DFT results

A C atom (in C2H5Cl3Mo; bonded to 3 H and C) of the adsorbed product of the step O-MoCl4* + BEt3 → O-MoEtCl3* + BEt2Cl (earlier: MoCl5 binds at O-H and loses Cl as HCl) on α-cristobalite SiO2(101) with 4.9 single silanols per nm² (coverage 0.61 per nm²) was studied in r2SCAN ΔSCF on r2SCAN+rVV10 geometries (remark: not checked against measurements; the product may have lower forms), where its core-level C 1s binding-energy shift (relative to C bonded to 3 H and C in gaseous BEt3) equals 0.22 eV, its initial-state part of the C 1s shift (relative to C bonded to 3 H and C in gaseous BEt3) equals 1.31 eV and its final-state (screening) part of the C 1s shift (relative to C bonded to 3 H and C in gaseous BEt3) equals -1.09 eV. Within LAK on r2SCAN geometries, a Zn atom (neighbours O at 1.95, 1.98, 2.07 and 2.11 Å; H at 1.69 Å; nearest metal Zn at 2.72 Å; 1.69 Å from the defect) at interstitial H (charge 0; as H on metal; nearest metals Zn at 1.7 Å, Ga at 2.2 Å, Zn at 2.8 Å, Ga at 2.8 Å and Ga at 3.0 Å) in amorphous InGaZnO₄ (a-InGaZnO₄) (remark: a learned potential made the glass; this form is never the stable one in HSE06) is found to have a local s spin magnetization inside the PAW sphere of -0.014 electrons, a p spin population ρp inside the atom's PAW sphere of 0.013 electrons and a d contribution to the atomic spin moment inside the PAW sphere of 0.080 electrons.